* Ag2Se3Si (P21/c, monoclinic): r²SCAN mean electron effective mass 0.17 electron masses
* In2SeMoO8 (Cmmm): HISS (remark: doubtful) mean electron effective mass 0.68 electron masses
* B2GeP2Si3 (C2, monoclinic): r²SCAN (remark: doubtful) mean electron effective mass 0.33 electron masses
* ordered AlP0.6As0.4 (R3m, rhombohedral): r²SCAN mean electron effective mass 0.32 electron masses
* AlF6Sb (C2/m, monoclinic): GGA-PBEsol (remark: doubtful) mean electron effective mass 0.97 electron masses
* Ca2H2Se (P-3m1, trigonal): WC mean electron effective mass 0.56 electron masses
* Cs2S2Se (Cmc21, orthorhombic): r²SCAN+D3(BJ)-ATM mean electron effective mass 0.60 electron masses
* Al2SSe2 (Imm2, orthorhombic): r²SCAN+D4 mean electron effective mass 0.37 electron masses
* AuLaS2 (C2/m, monoclinic): LDA (VWN) mean electron effective mass 0.44 electron masses
* GaIn3S3Se (Pm, monoclinic): GGA-PBEsol (remark: doubtful: it relaxed to a cell whose proportions differ from the given one's by over 8%) mean electron effective mass 0.23 electron masses
* Cd2Hg2SSe2Te (C2): HISS+SOC mean electron effective mass 0.08 electron masses
* LuN2OTa (Pmc21, orthorhombic): r²SCAN mean electron effective mass 0.66 electron masses
* Ba4CaS2Se3 (Cm, monoclinic): GGA-PBEsol (remark: doubtful) mean electron effective mass 0.42 electron masses
* AlBiSe3 (R3m, rhombohedral): HSE06+D3(BJ) mean electron effective mass 0.26 electron masses
* Zn2GeSiN4 (I-4): EV93 mean electron effective mass 0.26 electron masses
* GaInNa2Te4 (I-42m, tetragonal): WC mean electron effective mass 0.13 electron masses
* MgO6S2Zn7 (P3m1, trigonal): r²SCAN+D4 mean electron effective mass 0.22 electron masses
* Sb2SSe2 (C2/m): LDA mean electron effective mass 0.14 electron masses
* Ca4Ga5O13Sc (I-4, tetragonal): r²SCAN mean electron effective mass 0.44 electron masses
* Mg4SSe2Te (Pmm2, orthorhombic): WC mean electron effective mass 0.21 electron masses
* Al6As2P3Sb (P-4m2, tetragonal): GGA-PBEsol mean electron effective mass 0.28 electron masses
* Ba3BeN2S (P4/mmm, tetragonal): r²SCAN mean electron effective mass 0.47 electron masses
* SnSc4Se7 (P-3m1): vdW-DF2 mean electron effective mass 3.35 electron masses
* MgAg2SiTe4 (I-42m): EV93 mean electron effective mass 0.16 electron masses
* GeHfO4 (P-421m, tetragonal): WC mean electron effective mass 0.40 electron masses
* CaMg2O8P2 (P-3, trigonal): r²SCAN mean electron effective mass 0.51 electron masses
* RbLiTeCl6 (P312): r²SCAN mean electron effective mass 1.87 electron masses
* ordered GeSe0.25Te0.75 (Cmmm, orthorhombic): HLE17 (remark: doubtful) mean electron effective mass 0.09 electron masses
* Lu2C3N6 (C2/m): GGA-PBEsol mean electron effective mass 0.76 electron masses
* GeMg3S8Zn3 (C2/m, monoclinic): r²SCAN mean electron effective mass 0.25 electron masses
* P4Sr (P21/c, monoclinic): OFR2 mean electron effective mass 1.14 electron masses
* Ba3GeO5 (P-43m, cubic): HSE06 mean electron effective mass 0.40 electron masses